DFT results

With r²SCAN, we obtain for AgK2Sb (Cmcm, No. 63) a wavenumber of the lowest-lying optical phonon at the Brillouin zone centre (negative if imaginary) of 55.87 cm-1, a direction-averaged optical dielectric constant of 6.489 and a n_avg (long-wavelength limit, mean over directions) of 2.547.
With MACE-MPA-0 (machine-learned potential), we obtain for Al5AsNP3 (R3m, No. 160) a wavenumber of the lowest-lying optical phonon at the Brillouin zone centre (negative if imaginary) of 63.60 cm-1.
Calculations on As2B5Bi2Sb (R3m, No. 160) ((0001) biaxial strain, ε = +1%) with MACE-MPA-0 (machine-learned potential) yield a wavenumber of the lowest-lying optical phonon at the Brillouin zone centre (negative if imaginary) of 42.12 cm-1.
Calculations on Rb3KI4 (Cmmm) (-3% biaxial strain in the (001) plane) with r2SCAN+D3(BJ)-ATM yield a wavenumber of the lowest-lying optical phonon at the Brillouin zone centre (negative if imaginary) of 17.94 cm-1, a direction-averaged optical dielectric constant of 2.754 and a n_avg (long-wavelength limit, mean over directions) of 1.659.
Calculations on AgCuF6 (P312, No. 149) (shear strain of +3.6% between the [11-20] and [1-100] directions) with HISS yield a wavenumber of the lowest-lying optical phonon at the Brillouin zone centre (negative if imaginary) of 148.0 cm-1.
With SevenNet-0 (machine-learned potential), we obtain for trinickel aluminide (Ni3Al) (Fm-3m, No. 225) a wavenumber of the lowest-lying optical phonon at the Brillouin zone centre (negative if imaginary) of 191.7 cm-1.
With PET-OMAD-S (machine-learned potential), we obtain for GeSe5Sr4 (I4, No. 79) (in the unit cell of Ca4GeSe5) a wavenumber of the lowest-lying optical phonon at the Brillouin zone centre (negative if imaginary) of 60.56 cm-1.
With HSE, we obtain for ordered Mg0.25Hg0.5Zn0.25Te (R3m, No. 160) a wavenumber of the lowest-lying optical phonon at the Brillouin zone centre (negative if imaginary) of 20.46 cm-1.
Calculations on Co3TiZn2 (P4/mmm, No. 123) with r²SCAN yield a wavenumber of the lowest-lying optical phonon at the Brillouin zone centre (negative if imaginary) of 139.2 cm-1.
With SevenNet-l3i5 (machine-learned potential), we obtain for NbS4Sc (P2/c, No. 13) a wavenumber of the lowest-lying optical phonon at the Brillouin zone centre (negative if imaginary) of 41.44 cm-1.
Calculations on ordered Hf0.5Ti0.5NiW (Imm2, No. 44) with HSE03 yield a wavenumber of the lowest-lying optical phonon at the Brillouin zone centre (negative if imaginary) of 36.23 cm-1.
With r²SCAN, we obtain for CaLa2Te3 (P-3m1, No. 164) (shear strain of +5.4% between the [0001] and [1-100] directions) a wavenumber of the lowest-lying optical phonon at the Brillouin zone centre (negative if imaginary) of 66.57 cm-1.